## tetragonal MoSi2 (space group I4/mmm), freestanding 1.13-nm-thick (110)-oriented thin film, 5-atomic-layer slab, ordered N adsorption on the top side at a coverage of 5.6 × 10¹⁴ atoms/cm²
RPBE on rescaled r2SCAN geometries results
remark: not checked against measurements
energy of adsorption per nitrogen atom from 1/2 N2, negative when bound, neglecting zero-point vibrations: -0.21 eV

## cubic AlNi (space group Pm-3m), freestanding 1.21-nm-thick (110)-oriented thin film, 6-atomic-layer slab, ordered N adsorption on the top side at a coverage of 8.6 × 10¹⁴ atoms/cm²
PBEsol on rescaled r2SCAN geometries results
remark: not checked against measurements
energy of adsorption per nitrogen atom from 1/2 N2, negative when bound, neglecting zero-point vibrations: 0.34 eV

## cubic Ir (space group Fm-3m), freestanding 1.78-nm-thick (111)-oriented thin film, 8-atomic-layer slab, ordered N adsorption on the top side at a coverage of 7.8 × 10¹⁴ atoms/cm²
RPBE on rescaled r2SCAN geometries results
remark: not checked against measurements
energy of adsorption per nitrogen atom from 1/2 N2, negative when bound, neglecting zero-point vibrations: 0.54 eV

## CoSi2 (space group Fm-3m), free-standing 3.07 nm thick (111) film, 30 atomic layers, both faces Si-terminated and cut 0.77 Å above the next Co layer, with 8.2 N atoms/nm² adsorbed in an ordered layer on the top face
r2SCAN results
remark: not checked against measurements; the adsorbed layer is unstable against desorbing as molecules
energy of adsorption per nitrogen atom from 1/2 N2, negative when bound, neglecting zero-point vibrations: 1.27 eV